{"compound": "wurtzite-stannite Cu2MnSiS4(1 2 0) surface", "system": "outermost layer CuS, subsurface MnS and S, from the bulk band edges", "method": "r²SCAN", "EA [eV]": 3.52}
{"compound": "ScAl3C3(0001) surface", "space_group": "P63/mmc, hexagonal", "system": "outermost layer half a layer of Sc, subsurface C, from the bulk band edges", "method": "HSE", "EA [eV]": 0.99}
{"compound": "Ag2CdSiSe2S2(0 0 1) surface", "space_group": "C2, monoclinic", "system": "outermost layer half a layer of Cd, subsurface Se, from the bulk band edges", "method": "HSE", "EA [eV]": 4.25}
{"compound": "Mg3BN3(1 0 0) surface", "space_group": "P4/mmm, tetragonal", "system": "outermost layer half a layer of Mg2N, subsurface MgBN2, from the bulk band edges", "method": "HSE", "EA [eV]": 2.02}
{"compound": "Mg3PtO2(BO3)2(1 0 0) surface", "space_group": "C2/m, monoclinic", "system": "outermost layer O, subsurface Mg, O and B, from the bulk band edges", "method": "r²SCAN", "EA [eV]": 3.90}
{"compound": "Be2Ge2AsP3(1 1 -1) surface", "space_group": "C2, monoclinic", "system": "outermost layer GeP, subsurface BeP, from the bulk band edges", "method": "HSE", "EA [eV]": 4.23}
{"compound": "InGeTaS5", "space_group": "P-1", "system": "(101) surface, ending in 3 S over InS2, from the bulk band edges", "method": "r²SCAN", "EA [eV]": 5.44}
{"compound": "alpha-Zn2V2O7", "space_group": "C2/c", "system": "(111) surface, ending in O over O, O and ZnV2O, from the bulk band edges", "method": "HSE", "EA [eV]": 5.16}
{"compound": "LiTbO2(0 1 1) surface", "space_group": "Pnma, orthorhombic", "system": "outermost layer O, subsurface Li, from the bulk band edges", "method": "HSE", "remark": "4f levels left out", "EA [eV]": 0.18}
{"compound": "AgCuIn2Te4(1 0 1) surface", "space_group": "I-4, tetragonal", "system": "outermost layer Cu, subsurface Te and Ag, from the bulk band edges", "method": "r2SCAN+rVV10", "EA [eV]": 4.54}
{"compound": "Mn2Sn3O8(3 1 -1) surface", "space_group": "C2/m, monoclinic", "system": "outermost layer O, subsurface SnO2, from the bulk band edges", "method": "HSE", "EA [eV]": 4.42}
{"compound": "LiGaBr4(1 3 -3) surface", "space_group": "P21/c, monoclinic", "system": "outermost layer 0.5 Br (out of LiGaBr4), subsurface half a layer of LiGaBr4, LiGaBr3.5 (out of LiGaBr4) and LiGaBr4, from the bulk band edges", "method": "r2SCAN+rVV10", "EA [eV]": 3.49}
{"compound": "LaMnSbO(1 0 1) surface", "space_group": "P4/nmm, tetragonal", "system": "outermost layer Sb, subsurface MnO, from the bulk band edges", "method": "HSE", "EA [eV]": 3.70}
{"compound": "Ag2HgSiSe4(1 0 3) surface", "space_group": "I-42m, tetragonal", "system": "outermost layer Ag, subsurface Se, from the bulk band edges", "method": "r2SCAN+rVV10", "EA [eV]": 5.22}
{"compound": "C5H6O6U(0 1 1) surface", "space_group": "P21/c, monoclinic", "system": "outermost layer half a layer of O, subsurface H, from the bulk band edges", "method": "r2SCAN+rVV10", "EA [eV]": 4.91}
{"compound": "Ag2MgInF7", "space_group": "Imma", "system": "(011) surface, ending in half a plane of F over F and F, from the bulk band edges", "method": "HSE", "EA [eV]": 4.47}